Computed values

r²SCAN gives an O atom (bonded to 2 In, 1 Ga and 1 Zn; 3.88 Å from the defect) at interstitial H (charge -1; as a hydroxyl; nearest metals Ga at 2.4 Å, Zn at 2.5 Å, Ga at 2.8 Å, In at 2.8 Å and Zn at 3.0 Å) in a-In–Ga–Zn–O with cation ratio In:Ga:Zn = 1:4:1 (remark: such values missed their lab check; a learned potential made the glass; metals trap two of the electrons, and in HSE06 such forms are almost never as stable as charge +1) a C_Q(¹⁷O) of -1.92 MHz and a quadrupolar asymmetry of 0.69.
r2SCAN+rVV10 gives an unsupported 6-cation-layer HfO₂ (001) slab cleaved from the monoclinic P21/c phase (2×1 cell, bare, 2 Sc on Hf sites and 1 O vacancy per 53 Å² cell, dopants in the middle layers) (remark: not checked against measurements) an average change in bond vectors upon doping, cation layer 1 counted inward from the surface, mean over both sides of 0.04 Å, an average change in bond vectors upon doping, cation layer 2 counted inward from the surface, mean over both sides of 0.13 Å and an average change in bond vectors upon doping, cation layer 3 counted inward from the surface, mean over both sides of 0.19 Å.
PBEsol on rescaled r2SCAN geometries predicts that an extra O atom in amorphous TiN (in one cell, at the most stable site, with nearby atoms Ti 1.94, Ti 1.94, Ti 2.01 Å away, without zero-point energy) (remark: not checked against measurements; the glass itself settled at a site, which makes this unsure; a most stable site has a host atom moved to another place, and a lower one may have been missed; a learned potential made the glass) has an E_sol (most stable site, per atom, vs. triplet O₂ gas) of -4.97 eV.
HSE06 on r2SCAN+rVV10 geometries gives the tetragonal (P42/nmc) phase of HfO₂ doped with Mg on 6.25% of cation sites, with 3.12% of the O sites vacant for charge compensation (film constrained in plane to the (111) net of the polar phase, biaxially strained by 0%, own lowest-energy orientation, alloy modeled by one Hf₃₀Mg₂O₆₂ SQS) (remark: the same calculation in r2SCAN+rVV10 missed its lab check; the tetragonal cell is distorted, and is tetragonal only on average) an energy difference from the polar Pca2_1 film, E − E_film(Pca2_1) of 17.1 meV per formula unit.
r2SCAN-D4//ωB97X-D3(BJ) predicts that the product complex of the gas-phase ligand exchange Ta(CH3)3Cl2 + Zn(C2H5)2 → Ta(C2H5)(CH3)2Cl2 + Zn(C2H5)(CH3) (singlet) (remark: not checked against measurements) has a ΔH_298 with respect to the isolated reactants of -29.4 kJ mol⁻¹.
HSE predicts that substitutional Cu on the Ge site in cristobalite-like GeSe₂ (I4̄2d, #122) (remark: less sure for a partly filled d or f shell; the host's gap may be too narrow; this method missed its lab check) has a (0/+1) charge transition level above the VBM of 0.48 eV, a (0/+1) charge transition level below the CBM of 1.96 eV, a (−2/0) charge transition level above the VBM of 1.16 eV and a (−2/0) charge transition level below the CBM of 1.29 eV.
ωB97X-D3(BJ) predicts that gaseous CoEt(CO)4 (name: tetracarbonyl(ethyl)cobalt) has a distance from the Co centre to the nearest ligand C atom of 1.809 Å, a maximum Co–C distance (central atom to ligand) of 2.056 Å, a smallest carbon–cobalt–carbon angle of 84 deg and a θ_max(C–Co–C) of 180 deg.
r2SCAN molecular dynamics gives the recoil ejection of HfCl from the surface of hydroxylated monoclinic HfO2(001), with 7.6 bridging OH per nm², then modified (OH replaced by Cl: 0.9 per nm²) (outward-normal kick to the whole HfCl group incl. shared ligands, 5 Hf-O and 1 Cl-Hf bonds to the surface, Hf 1.80 Å below the highest atom, 1.06 nm² cell, 0 K, one trajectory, 18.21 eV recoil, departing fragment = kicked atoms plus ligands that stayed on them, minus any that broke away) (remark: may be off, as the trajectory didn't conserve energy well) a force pulling the departing fragment back at t = 13.3 fs of 5.90 eV/Å, a force pulling the departing fragment back at t = 26.8 fs of 5.62 eV/Å, a force pulling the departing fragment back at t = 41.8 fs of 5.61 eV/Å, a force pulling the departing fragment back at t = 59.8 fs of 5.54 eV/Å, a force pulling the departing fragment back at t = 80.8 fs of 6.14 eV/Å and a force pulling the departing fragment back at t = 107.8 fs of 1.56 eV/Å.
RPBE ΔSCF on r2SCAN+rVV10 geometries gives a C atom (in C11H10Co2O5; bonded to O and Co, and to Cu of the surface; C-O 1.16 Å, C-Co 1.76 Å, C-surface Cu 2.19 Å; one of 2 alike) of the adsorbed product of the step CCTBA → CO* + C11H10Co2O5* (CCTBA dissociates at its Co-C bond) on clean Cu(111) surface (surface coverage 1.14 nm⁻²) (remark: not checked against measurements; the product may have lower forms) a core-level C 1s binding-energy shift (relative to C bonded to O and Co in gaseous CCTBA, a mean over 6 such atoms, after adding the adsorbate-free surface's work function) of -2.49 eV.
PBE0-D3(BJ) on r2SCAN+rVV10 geometries predicts that the reaction La-O + H2O → La-OH + H-O of one molecule with one La-O bond in La₂O₃ glass (one site selected for a low-lying product, d(La–O) = 2.39 Å, ∠La–O–La = 105° and 106° involving this bond, attacked La with 6 O neighbors, leaving O with 3 La) (remark: a learned potential made the glass) has a calculated HOMO–LUMO gap at Γ of the initial molecule-free cell of 5.65 eV.
ωB97M-V//ωB97X-D3(BJ) gives the gas-phase ligand exchange PtH(CH3)(CO)2 + AlH3 → PtH2(CO)2 + AlH2(CH3) (remark: not checked against measurements) a heat of reaction ΔH at 298 K of -55.2 kJ mol⁻¹, a ΔG_rxn (100 °C, 1 bar) of -63.0 kJ mol⁻¹, a ΔG_rxn (200 °C, 1 bar) of -65.2 kJ mol⁻¹, a ΔG_rxn (300 °C, 1 bar) of -67.5 kJ mol⁻¹ and a ΔG_rxn (400 °C, 1 bar) of -69.9 kJ mol⁻¹.
r²SCAN gives interstitial hydrogen in amorphous indium lanthanum oxide (In:La = 5:1) (charge state -1, H forms a hydroxyl on an O with one In (2.14 Å) and two La neighbours (2.51, 2.83 Å), nearest other O 1.83 Å from H) (remark: a learned potential made the glass; this method's wavenumbers just missed their lab check) a harmonic O–H stretch wavenumber of 3420 1/cm, a R_O-H of 0.978 Å and a QTAIM charge of H of 0.58 e.
r²SCAN gives an Ir atom inserted into amorphous GeO₂ (charge q = -1, EF − E_VBM = Eg/2, mean of the per-cell minimum-energy sites) (remark: not checked against measurements; a learned potential made the glass) a solution energy referenced to bulk Ir of 3.67 eV and a solution energy (atomic Ir reference) of -3.43 eV.
r2SCAN ΔSCF on r2SCAN+rVV10 geometries gives a Si atom (in Cl5Si2; bonded to 2 Cl and Si, and to Ge of the surface) of reacted Si2Cl6 (split into Cl5Si2 (on Ge) and Cl (on Ge)) on bare Ge(100), with buckled dimers (p(2×2)) (coverage 0.78 per nm²) (remark: its lab check passed, but had no case like this; other products may be lower) a Si 2p3/2 core-level binding energy (CLBE, from the surface's pre-adsorption vacuum level, aligned to one measured peak) of 106.41 eV.
r2SCAN ΔSCF gives a Zn atom (neighbours O at 1.96, 1.96, 2.03 and 2.14 Å; nearest metal Zn at 2.88 Å) in amorphous Ga-Zn oxide (Ga:Zn = 1:5) (defect-free, quenched sample 7) (remark: not checked against measurements; a learned potential made the glass) a Zn 2p XPS binding energy shift vs. the mean over Zn atoms in the defect-free film of 0.16 eV.
optB88-vdW//rev-vdW-DF2 predicts that CH₃CHCH₂_ad → CH₃CHCH_ad + H_ad on the (010) facet of ScSi terminated by both Sc and Si (axis lengths c < a < b) (remark: not checked against measurements) has a surface reaction energy ΔE, each adsorbate in its own cell of -0.06 eV.
HSE gives a pair made of substitutional Ca on the Al site and substitutional Hf on the Al site in AlN (charge -1, spin 1/2, about C1 symmetry, nucleus: Hf with 5 N at 2.01 to 2.89 Å, part of the defect and with the most spin) (remark: hardly checked against measurements for such a metal; the orbital term is left out, and may be large; the isotropic part lacks core polarization) a ¹⁷⁷Hf principal hyperfine coupling constant (smallest in magnitude) of 105 MHz, a hafnium-177 hyperfine interaction tensor eigenvalue with the middle absolute value of 108 MHz and a largest-magnitude principal value of the ¹⁷⁷Hf hyperfine tensor of 170 MHz.
r²SCAN predicts that a Ga atom (neighbours O at 1.86, 1.90, 1.91 and 1.97 Å; nearest metal Ga at 2.79 Å; 1.82 Å from the defect) at an O vacancy with one H 3.0 Å away (charge 0; as H on metal; the missing O was bonded to 3 Ga; the metals nearest to the vacant site are Ga at 1.6 Å, Ga at 1.8 Å, Ga at 2.2 Å, Ga at 3.5 Å and Ga at 3.5 Å) in amorphous In-Ga oxide (In:Ga = 1:5) (remark: not checked against measurements; a learned potential made the glass; this method's Ga and In couplings were 30 to 70% too small in two measured radicals; the isotropic part lacks core polarization; this form is never the stable one in HSE06) has an isotropic ⁶⁹Ga hyperfine interaction A_iso of 396 MHz, a principal value of A(⁶⁹Ga) with the smallest magnitude of 371 MHz, a ⁶⁹Ga HFC tensor principal value of intermediate magnitude of 376 MHz and a ⁶⁹Ga hyperfine tensor eigenvalue of greatest magnitude of 440 MHz.
PW6B95-D3(BJ)//ωB97X-D3(BJ) predicts that the reactant complex of the gas-phase ligand exchange RuF5 + GeH4 → RuHF4 + GeH3F (quartet) (remark: not checked against measurements) has a ΔH_298 with respect to the isolated reactants of -74.1 kJ mol⁻¹.
RPBE on r2SCAN+rVV10 geometries gives a short-circuited NiAl(110)/ZrO₂(001)/NiAl(110) capacitor with a ferroelectric Pca2_1 film (8 cation monolayers, single-domain state, abrupt contacts to CsCl-type NiAl strained onto the film, P defined relative to centrosymmetric cubic fluorite) (remark: the same calculation in HSE06 missed its lab check; the electrode is strained by up to 7.8%; an electrode reconstructed) a Φn (P pointing toward the interface) of 1.04 eV.
HISS gives an O vacancy near the interface of amorphous HfO2 on monolayer WSe2 (6.3 Å into the amorphous HfO2 from interface 1, at a site bonded to 3 Hf) (remark: one site in one model; one charge is only metastable; the glass itself may hold the carrier; a nearby site is lower; a lower state of another sort isn't counted; includes a wider rearrangement of the stack; not converged with the cell's size; a lower structure may be missing; the same calculation in HSE06 missed its lab check) a CTL (+2/+1) referenced to the VBM of single-layer WSe₂ of 2.43 eV.
r²SCAN gives an O atom (bonded to 1 Ga and 2 Zn; 1.66 Å from the defect) at interstitial H (charge -1; as a hydroxyl; nearest metals Zn at 2.3 Å, Zn at 2.3 Å, Zn at 2.6 Å, Zn at 2.7 Å and In at 2.8 Å) in a-In–Ga–Zn–O with cation ratio In:Ga:Zn = 1:3:6 (remark: such values missed their lab check; a learned potential made the glass; metals trap two of the electrons, and in HSE06 such forms are almost never as stable as charge +1) a C_Q(¹⁷O) of 4.73 MHz and a quadrupolar asymmetry of 0.77.
BEEF-vdW on rev-vdW-DF2 geometries predicts that an ordered monolayer of the carboxylic acid C12H22O2 (R-COOH → RCOO* + ½ H2, R = undec-10-enyl) on pristine NiAl(110) (remark: not checked against measurements; a small difference, which magnifies errors) has a differential reaction energy per molecule from 3.46 to 4.33 molecules/nm² (negative = favorable) of -2.4 eV.
HSE06 on r2SCAN geometries predicts that an O atom (bonded to 1 In and 3 Zn; 2.50 Å from the defect) at an O vacancy holding one H (charge -1; as H on metal; the missing O was bonded to 3 In; nearest metals In at 1.7 Å, In at 1.7 Å, In at 2.2 Å, Zn at 3.1 Å and Zn at 3.3 Å) in low-density amorphous InGaZnO₄ (4.75 g/cm³) (remark: such values missed their lab check; a learned potential made the glass; it may ionize in a larger cell; metals trap two of the electrons, and in HSE06 such forms are almost never as stable as charge +1) has a C_Q(¹⁷O) of 2.63 MHz.
harmonic transition-state theory on RPBE//rev-vdW-DF2 predicts that the dissociation SiH₃CH₃* → CH₃* + SiH₃* on the Si-terminated RhSi(011) surface (MnP structure, axis setting b < a < c) precovered with 12.6 Si atoms per nm² (simulation cell of 1.58 nm² in the surface plane) (remark: the search may have missed a lower arrangement of the layer) has a log₁₀(k_−1/s⁻¹), reverse step, per site with θ = 1 for each reacting adsorbate, T = 300 °C of -10.3 and a log10 of the reactive sticking coefficient at 300 °C of -20.6.
r2SCAN+rVV10 gives the reaction Mg-O + HCl → Mg-Cl + H-O of one molecule with one Mg-O bond in MgSiO₃ glass (representative site with a 2.35 Å Mg–O bond, target Mg bound to 6 O, leaving O bound to 1 Si and 3 Mg inclined at 79°, 113° and 126° to the bond, pristine site without the molecule) (remark: a learned potential made the glass) a net atomic charge on the attacked Mg (Bader) of 1.70 e and an atoms-in-molecules (AIM) net charge of the leaving oxygen of -1.65 e.
transition-state theory on rev-vdW-DF2//r2SCAN+rVV10 gives the reaction SiH3Cl(g) → SiH2Cl* + H* (dissociative adsorption) at the two atoms of the upper terrace's last dimer (bare Si and bare Si) on otherwise H-covered Si(001)-2×1 with rebonded SB steps (4.73 nm² cell) (remark: r2SCAN+rVV10 missed its lab check on barriers) a base-10 logarithm of the per-site rate (s⁻¹, per free site) of barrier crossing from the gas at 1 Torr and 400 °C of 1.2, a base-10 logarithm of the per-site rate (s⁻¹, per free site) of barrier crossing from the gas at 1 Torr and 600 °C of 1.4, a base-10 logarithm of the per-site rate (s⁻¹, per free site) of barrier crossing from the gas at 1 Torr and 800 °C of 1.5, a base-10 logarithm of the per-site rate (s⁻¹, per free site) of barrier crossing from the gas at 1 Torr and 1000 °C of 1.7, a log10[k(400 °C)/s⁻¹], starting from the adsorbed state of 8.8 and a log10[k(600 °C)/s⁻¹], starting from the adsorbed state of 9.3.
r2SCAN+rVV10 gives the reaction O-H* + GeH4 → O-GeH3* + H2 (first ligand exchange) on α-cristobalite SiO₂(101) slab with 4.9 single Si–OH groups per square nanometer of surface (periodic cell with a 1.63 nm² cross section) (remark: not checked against measurements) a pre-reaction adsorption energy (negative = energetically favorable) of -0.23 eV, an E(separated products) − E(separated reactants) of -0.21 eV, an energy of the adsorbed products relative to the separated reactants, prior to desorption of -0.27 eV and an energy required to desorb the gaseous product of 0.06 eV.
r2SCAN + Landauer transport gives the (22-41) twin boundary in WC-type TaN (remark: this method missed its lab check on pure metals' clean boundaries; sensitive to the cell, as the crystal has few channels) an area-normalized resistance of 61.0 fΩ m², an average electron reflection coefficient of 67.6 % and a ballistic Landauer conductance per unit area of 0.01109 ×10¹⁵ S/m².
HSE predicts that a Ge vacancy near the interface of pseudomorphic Ge on Si(001) (5.1 Å into the Ge from interface 1, at a site bonded to 4 Ge) (remark: one site in one model; this method missed its lab check) has an energy of the -1/-2 charge transition level above the valence-band maximum of silicon of 1.24 eV and an EC − Et (-1/-2, Si) of -0.12 eV.
RPBE on rescaled r2SCAN geometries predicts that the W_Al + O_i defect complex in Al₂Cu (I4/mcm, #140) (θ phase, supercell of 96 sites, pair separation 2.22 Å, no common host neighbour, O coordinated by 3 Al) (remark: not checked against measurements; the interaction reaches far, so further shells and periodic images may matter) has an Eb (positive if bound) of -0.673 eV.
optB88-vdW//rev-vdW-DF2 predicts that SiHI2 adsorbed on Si-terminated PtSi(011) (axes b < a < c) precovered with 17.7 Pt per nm² (1.58 nm² cell) (remark: the same calculation in rev-vdW-DF2 missed its lab check on clean surfaces; a pose with a barely broken bond is lower; an adsorbed state may be short-lived) has a formation energy taking HI(g), SiH₄(g) and H₂(g) as reference states of -3.44 eV and a change in E_ads with respect to the pristine surface (positive = less strongly bound) of -0.72 eV.